Simulation summary

Compound  Case  Functional  Remark  Adsorbate-induced vacuum level shift relative to the adsorbate-free surface [eV]
fluorinated monoclinic HfO2(001), with 7.6 bridging F per nm²  reacted HBr (split into Br (on Hf) and H (on O)), coverage 0.95 per nm²  r²SCAN on r²SCAN+rVV10 geometries  one of several forms of this termination; the surface is metastable, as it has a lower form; other products may be lower  0.30